First-principles data

[DFT (PBEsol)] monoclinic Ti3Co2Pd2As4 [Pm], neutral V_Co defect (11-fold site), 33-atom supercell, elemental reference states: ΔE_f = 1.01 eV